We ran r²SCAN on the (11-20) surface of Al4C2SeS (R3m) and found that its surface formation energy is 1.06 J m-2.
When a hexagonal Zr5Sn3Si(10-10) slab (P63/mcm) is calculated with r²SCAN, the surface formation energy is 1.48 J m-2.
When a tetragonal MnFe5(102) slab (P4/mmm) is calculated with r²SCAN, the surface formation energy is 2.40 J m-2.
We ran r²SCAN on a rhombohedral Sc3Fe7B2(10-14) slab (R-3m) and found that its surface formation energy is 2.42 J m-2.
We ran r²SCAN on the (11-21) surface of Ta2MnFe3 (P63/mmc) and found that its surface formation energy is 2.91 J m-2.
When a hexagonal V2PtC(0001) slab (P63/mmc) is calculated with r²SCAN, the surface formation energy is 2.31 J m-2.
We ran r²SCAN on the (331) surface of NiGaSn (F-43m) (no spin) and found that its surface formation energy is 1.07 J m-2.
When a triclinic Na2LiP3O9·4H2O(011) slab (P-1) is calculated with r2SCAN+rVV10, the surface formation energy is 0.38 J m-2.
When an orthorhombic HfSbTe(011) slab (Immm) is calculated with r²SCAN, the surface formation energy is 0.47 J m-2.
When a LT-magnesium nickel hydride(11-1) slab (without spin polarization) is calculated with r²SCAN, the surface formation energy is 0.70 J m-2.
We ran r²SCAN on a tetragonal ZrInSn(001) slab (I41/amd) and found that its surface formation energy is 0.85 J m-2.
When the (001) surface of VRe2O9 (Cmc21) is calculated with r2SCAN+rVV10 (remark: may be polar), the surface formation energy is 0.29 J m-2.
We ran r²SCAN on the (031) surface of Li4CdO3 (Imm2) and found that its surface formation energy is 0.69 J m-2.
We ran r2SCAN+D4 on the (01-1) surface of P4S10 (P-1) and found that its surface formation energy is 0.10 J m-2.
When an A15 trivanadium silicide(110) slab (Pm-3n) is calculated with r²SCAN, the surface formation energy is 2.65 J m-2.
When an orthorhombic gadolinium nickelate(010) slab is calculated with r²SCAN, the surface formation energy is 1.83 J m-2.
We ran r²SCAN on an orthorhombic TiCrMn(211) slab (Amm2) and found that its surface formation energy is 2.43 J m-2.
We ran r²SCAN on an orthorhombic Sc4SiS2(023) slab (Cmc21) and found that its surface formation energy is 1.14 J m-2.
When an A15 niobium-germanium(210) slab is calculated with r²SCAN, the surface formation energy is 2.11 J m-2.
We ran r²SCAN on the (110) surface of Ba2CaWO6 (I4/m) and found that its surface formation energy is 1.05 J m-2.
When the (118) surface of ScPt7Si2 (I4/mmm) is calculated with r²SCAN, the surface formation energy is 1.85 J m-2.
We ran r²SCAN on an antifluorite rubidium selenide(211) slab (Fm-3m) and found that its surface formation energy is 0.29 J m-2.
When a (100) slab of cubic Ni2SiO4 (nickel orthosilicate) (Fd-3m) is calculated with r2SCAN+U (remark: may be polar), the surface formation energy is 2.41 J m-2.
When a hexagonal YGa2(11-20) slab (P6/mmm) is calculated with r2SCAN+rVV10, the surface formation energy is 1.57 J m-2.
We ran r2SCAN+rVV10 on the (100) surface of CoPS (P213) (no spin) and found that its surface formation energy is 1.62 J m-2.
When the (22-1) surface of Zn3Te2S (Cc) is calculated with r2SCAN+rVV10, the surface formation energy is 0.61 J m-2.
We ran r2SCAN+rVV10 on a rhombohedral CdMnTe2(01-15) slab (R3m) (remark: may be polar) and found that its surface formation energy is 0.53 J m-2.
We ran r2SCAN+rVV10 on a trigonal Cd3Te2S(01-13) slab (P3m1) and found that its surface formation energy is 0.42 J m-2.
When a L12 Pt3In(211) slab is calculated with r²SCAN, the surface formation energy is 1.64 J m-2.
We ran r²SCAN on a trigonal Fe4CoAl(11-22) slab (P3m1) and found that its surface formation energy is 2.54 J m-2.
When the (113) surface of Pt5InSi (P4/mmm) is calculated with r²SCAN, the surface formation energy is 1.73 J m-2.
We ran r²SCAN on the (100) surface of L10 FePt (P4/mmm) and found that its surface formation energy is 2.26 J m-2.